Compound & Case & Functional & Remark & E_TS(covered) − E_TS(clean), both relative to the gas phase [eV] \\
\hline
reaction MoH2Cp2* + O* → MoH2(cyclo[CCHCHCHCH])(Cp)* + OH* on Mo(110) precovered with 6.8 O per nm² & surface cell area 1.75 nm² & r²SCAN+rVV10//rev-vdW-DF2 & the same calculation in rev-vdW-DF2 missed its lab check on clean surfaces' barriers & 1.00 \\
the reaction Ru(C2H5)Cp(CO)2* + O* → Ru(cyclo[CCHCHCHCH])(C2H5)(CO)2* + OH* on Ru(0001) precovered with 7.5 O per nm² & 1.59 nm² cell & RPBE//rev-vdW-DF2 & the clean surface's cell may differ in width & 1.02 \\
HCOO* → CO2* + H* on Rh(111) precovered with 11.9 F/nm² & surface cell area 1.01 nm² & r²SCAN+rVV10//rev-vdW-DF2 & the same calculation in rev-vdW-DF2 missed its lab check on clean surfaces' barriers; the barrier may be too high, as the path starts above the reactants' lowest state; the saddle is mainly another motion than the bond's breaking; the slab's lower magnetic state isn't used; it binds differently on the clean surface & 1.50 \\